Formula  Space group  Case  Functional  Result
Au3AgZn2  P4/mmm  on the lattice of Au3AgCu2  MACE-MPA-0 (machine-learned potential)  frequency of the lowest Γ-point optical mode (negative values denote imaginary frequencies) 46.75 cm^-1
Mg3BN3  P4/mmm  +2.4% uniaxial strain along [001]  PBEsol  frequency of the lowest Γ-point optical mode (negative values denote imaginary frequencies) 146.4 cm^-1; lattice thermal conductivity (κxx + κyy + κzz)/3 at 300 K 14.93 W m⁻¹ K⁻¹; lattice thermal conductivity κ⊥ (normal to c) at 300 K 17.20 W m⁻¹ K⁻¹; lattice thermal conductivity κL along c at 300 K 10.39 W m⁻¹ K⁻¹; κl,avg (300 K, no isotope scattering) 15.32 W m⁻¹ K⁻¹
ordered HgSi0.25Ge0.75  Pmm2  -  PBEsol  density of states N(E) averaged over approximately EF ± 0.2 eV 0.498 states/eV per atom
NaAgF2  P21/m  [100] axis strained by +2%, remaining dimensions unchanged  GW (G₀W₀@HSE06)  theoretical Eg 4.1 eV